DFT results

## BaZnSbTe4 in P-1, no. 2
r2SCAN results
density: 5.44 g/cm³
energy above competing phases: 79 meV/atom
cohesive energy: 2.91 eV/atom

## SrCO3 in C2/c, no. 15
r2SCAN results
density: 3.65 g/cm³
cohesive energy: 5.99 eV/atom
lab value: SrCO3 (strontianite, Pnma): density = 3.7 g/cm³ (298 K)

## Sr3Al5P in Pmmn
r2SCAN results
density: 3.10 g/cm³
energy above competing phases: 25 meV/atom
cohesive energy: 3.49 eV/atom
states at Fermi level: 0.21 per eV per atom

## AgCu2PO4 in P-1, no. 2
r²SCAN+rVV10 results
formation energy: -1.26 eV/atom

## LiBe4N3 in P3m1, no. 156
r2SCAN results
formation energy: -1.10 eV/atom

## Fe2CuGe in P4/mmm, no. 123
r2SCAN results
formation energy: -0.02 eV/atom

## ordered AlAs0.5P0.5 in P-4m2, no. 115
HSE06 results
calculated band gap: 1.91 eV

## In(NO2)3 in R-3, no. 148
derived from VASP (r²SCAN) and from the RPA on formation and cohesion (on r²SCAN's orbitals) results
disagreement between the RPA's formation energy and the functional's: 0.08 eV per atom

## TiAgAu2P5 in Pmmm, no. 47
r²SCAN+rVV10 results
remark: the magnetic order is undecided
net magnetic moment: 0.03 μB/atom

## spinel MgSc2Se4 in Fd-3m
r2SCAN results
formation energy: -1.83 eV/atom

## Ta2MoC2 in I4/mmm, no. 139
r2SCAN results
formation energy: -0.47 eV/atom

## LuNi3H in Pm-3m, no. 221
r2SCAN results
net magnetic moment: 0.00 μB/atom

## La2Cr2B3 in P-1, no. 2
r2SCAN results
volume: 15.9 Å³/atom

## FeInO3 in R3m, no. 160
r2SCAN results
net magnetic moment: 0.00 μB/atom

## MgHg2CoTe4 in I-42m, no. 121
r²SCAN+rVV10 results
formation energy: -0.31 eV/atom

## NdPd3H4 in Imm2, no. 44
HSE06+D3 results
remark: 4f moments left out
net magnetic moment: 0.00 μB/atom

## BaCuO2 in C2, no. 5
r²SCAN+U+rVV10 results
volume: 17.9 Å³/atom

## monoclinic Ga2O3
derived from G0W0@HSE06 results
widening of HSE06's gap by G0W0: 1.23 eV

## ZrNbMn4 in R3m, no. 160, (10-11)-oriented surface
r²SCAN+rVV10 results
surface energy: 2.22 J/m2

## CaCd7Al4As4S8 in R3m, no. 160
r²SCAN+rVV10 results
density: 4.22 g/cm³
energy above competing phases: 39 meV/atom
cohesive energy: 3.48 eV/atom

## LuMoO3 in P-1
r²SCAN+rVV10 results
volume: 11.8 Å³/atom

## NaLiB4O7 in Fdd2, no. 43
GW (G0W0@r²SCAN) results
calculated band gap: 9.58 eV

## ordered CuTe0.2S0.8 in P-1, no. 2
r²SCAN+rVV10 results
volume: 18.0 Å³/atom

## Cu2Mg2O3 in Pmm2, no. 25
r2SCAN results
volume: 10.1 Å³/atom

## Bi2MnSnS6 in P-1, no. 2
r²SCAN+rVV10 results
net magnetic moment: 0.00 μB/atom

## HfFe3Co8Ga4 in R-3m, no. 166
r2SCAN results
largest atomic moment: 2.98 μB
magnetisation: 1.01 T
size of the spin polarisation at Fermi level: 28 %
lead of parallel spins over the best other order: 12 meV per magnetic atom

## MoMn in Fd-3m, (110) surface
r2SCAN results
surface energy: 2.40 J/m2

## Ag2CuAsS4 in I-42m, (100) surface
r²SCAN+rVV10 results
surface energy: 0.54 J/m2

## RbAl(SeO4)2 in P-3, no. 147, (0001)-oriented surface
r2SCAN results
surface energy: 0.29 J/m2

## CaPbSnGeTe4 in Pmmm, start: r²SCAN
G0W0's levels and their symmetry (from r²SCAN, with HSE06's spin-orbit coupling) results
margin of the class by G0W0: 0.17 eV
inversion energy by G0W0 (negative if inverted): -0.17 eV

## YBiIn2O6 in Ibca, no. 73
r²SCAN+rVV10 results
volume: 14.4 Å³/atom

## Nb3N4 in I4/mmm, no. 139
r2SCAN results
density: 7.06 g/cm³
energy above competing phases: 63 meV/atom
cohesive energy: 6.65 eV/atom
states at Fermi level: 0.23 per eV per atom